First-principles data

Task: estimate the DFT-r2SCAN result for Tl3HSe2O8 (C2/m).
Answer: electrons per atom (filled shells, Se 4p) 1.5, band centre from the valence band top (filled shells, Se 4p) -5.46 eV, electrons per atom (filled shells, O 2p) 4.8 and band centre from the valence band top (filled shells, O 2p) -2.46 eV

Task: estimate the DFT-HSE06 result for C12H12Cl2GaN (#4).
Answer: theoretical least direct gap 3.94 eV and theoretical band gap with spin-orbit coupling 3.92 eV

Q: What does DFT-r2SCAN give for Ce2CuIn8 (#123)?
A: The nearest neighbours (Cu–In) is 2.79 Å, the nearest neighbours (In–In) is 2.96 Å and the nearest neighbours (Ce–In) is 3.28 Å.

Q: What does DFT-r2SCAN give for CsTbP4O12 (P21)?
A: The mean Bader basin volume (Cs) is 36.5 Å³, the mean Bader basin volume (Tb) is 13.6 Å³, the mean Bader basin volume (P) is 2.9 Å³ and the mean Bader basin volume (O) is 16.4 Å³.

Task: estimate the DFT-r2SCAN result for Fe2Ni8Pd (#12).
Answer: nearest neighbours (Fe–Ni) 2.43 Å, nearest neighbours (Ni–Ni) 2.44 Å and nearest neighbours (Ni–Pd) 2.53 Å

Task: estimate the r²SCAN+rVV10 result for CaAg3Te3 (R-3).
Answer: mean interband ε2 from 800 to 2500 nm 7.9

Task: estimate the DFT-r2SCAN result for MoPt6Ga (#123).
Answer: electrons per atom (filled shells, Mo 4d) 5.0, band centre from the Fermi level (filled shells, Mo 4d) -3.66 eV, electrons per atom (filled shells, Pt 5d) 8.9, band centre from the Fermi level (filled shells, Pt 5d) -3.93 eV, electrons per atom (filled shells, Ga 4s) 1.3 and band centre from the Fermi level (filled shells, Ga 4s) -7.44 eV

Task: estimate the DFT-HSE06 result for BaPrSn2S6 (#26) (remark: 4f levels left out).
Answer: theoretical least direct gap 0.97 eV, theoretical band gap with spin-orbit coupling 0.97 eV and theoretical least direct gap with spin-orbit coupling 0.97 eV